Simulation summary

When ScAgCuGa (space group F-43m, #216) is calculated with LDA (VWN), the mean density of states in a window of roughly ±0.2 eV centred on EF is 0.370 states/eV per atom and the mean magnitude of the group velocity on the Fermi surface is 6.064 10⁵ m/s.

When Cd2Zn2S3Te (space group Amm2, #38) (P = 4 GPa) is calculated with DFT-HSE06, the theoretical band gap Eg is 1.19 eV.

When monoclinic AlNbO4 (biaxially strained by +1% in the (001) plane) is calculated with PET-MAD-S 1.6+D3(BJ) (machine-learned potential), the average volume per atom is 11.8 Å³/atom.

When GeSn2C3 (space group P3m1) is calculated with DFT-PBEsol (remark: without LO-TO splitting), the highest-frequency Γ mode without LO–TO splitting is 728 cm^-1.

When ZrNb2N3 (space group P4/nmm, #129) is calculated with DFT-r2SCAN, the average volume per atom is 11.2 Å³/atom.

We ran DFT-PBEsol on GaAl3BAs5 (space group R3m, #160) (under biaxial strain of -2.25% in the (0001) plane, other dimensions fixed) (remark: without LO-TO splitting) and found that its highest-frequency Γ mode without LO–TO splitting is 646 cm^-1.

When TaPO (space group P21/c) is calculated with DFT (LDA) (remark: doubtful: it includes the strain energy of another functional's geometry), the formation enthalpy is -1.60 eV atom⁻¹.

We ran N12 on half-Heusler HfCoBi (remark: without LO-TO splitting) and found that its highest-frequency Γ mode without LO–TO splitting is 223 cm^-1.

When CuAlSSe (space group I2_12_12_1, #24) is calculated with DFT-HSE06, the cell length a is 5.470 angstrom, the length of lattice vector b is 5.500 angstrom, the lattice parameter c is 10.76 angstrom, the density is 4.135 g/cc, the mean distance to the closest neighbouring atom is 2.320 angstrom and the average bond length from Al to its 4 closest atoms is 2.332 angstrom.

When SiGe3Cl8 (space group Pm, #6) is calculated with rVV10, the average volume per atom is 28.6 Å³/atom.

When TiO2 (space group Pna21) (-2% uniaxial strain along [010]) is calculated with DFT-r2SCAN, the E_strained − E_unstrained is 1.087 meV atom⁻¹ and the uniaxial tensile stress (negative in compression) is -0.701 GPa.

When Ga3BSb4 (space group P-4m2) is calculated with DFT-PBEsol, the min. optical phonon freq. at Γ (imag. as negative) is 44.29 cm^-1.

When MgSn (space group Pm-3m, #221) (at the lattice parameters of InSn) is calculated with rVV10 (remark: doubtful), the mean magnitude of the group velocity on the Fermi surface is 11.82 10⁵ m/s.

We ran optB86b-vdW on KSrMgIn (space group F-43m, #216) and found that its mean density of states in a window of roughly ±0.2 eV centred on EF is 0.945 states/eV per atom and its mean magnitude of the group velocity on the Fermi surface is 4.459 10⁵ m/s.

We ran r2SCAN+rVV10 on FeAuF6 (space group R-3, #148) and found that its theoretical band gap Eg is 1.26 eV.

We ran HISS on SrMgZnGa2 (space group I-4m2, #119) and found that its min. optical phonon freq. at Γ (imag. as negative) is 96.82 cm^-1.